Computed values

Crystal  System  Method  Remark  Result
antipolar o-ZrO2 (010) film (Pbca, freestanding, 6 cation layers thick)  hkl for a 10.1 × 5.3 × 5.1 Å cell, ε_biax = -3%, bare  LDA on r2SCAN+rVV10 geometries  not checked against measurements  specific surface energy (mean of both faces, relative to the equally strained crystal) 2.04 J/m²; total energy minus that of the strain-free bulk P21/c structure 562.9 meV per cation; total energy of the uncleaved crystal at matching strain relative to that of undeformed monoclinic bulk (space group P21/c) 51.3 meV per cation; magnitude of the vacuum-level offset between the two faces 0.00 eV
a free-standing (001) film of 7 cation layers cut from rutile (P42/mnm) TiO2  bare  r2SCAN on r2SCAN+rVV10 geometries  not checked against measurements  specific surface energy (mean of both faces) 1.68 J/m²; magnitude of the vacuum-level offset between the two faces 0.00 eV
a free-standing (100) film of 6 cation layers cut from antipolar orthorhombic (Pbca) HfO2  indexed on a 10.0 × 5.2 × 5.0 Å cell, with 3 H2O taken up on each face per 26 Å² cell  r2SCAN+rVV10  this method missed its lab check  specific surface energy (mean of both faces, relative to the crystal and free H2O at 0 K) -0.50 J/m²; E_ads per H2O on the clean slab (negative if exothermic) -1.570 eV
freestanding Hf0.5Zr0.5O2 membrane with (110) faces and 8 cation layers, derived from the monoclinic P21/c polymorph  cations ordered in alternating Hf and Zr planes, 1 H2O per surface, in-plane cell area 38 Å²  PBEsol on r2SCAN+rVV10 geometries  the same calculation in r2SCAN+rVV10 missed its lab check  specific surface energy (mean of both faces, relative to the crystal and free H2O at 0 K) 0.69 J/m²; E_ads per H2O on the clean slab (negative if exothermic) -1.815 eV
7-cation-layer free-standing (10-10) slab of hexagonal wurtzite AlN (P63mc)  clean slab  one-shot HSE06 on r2SCAN+rVV10 orbitals and geometries  not checked against measurements  specific surface energy (mean of both faces) 2.37 J/m²; energy relative to bulk wurtzite (P63mc) 325.0 meV per cation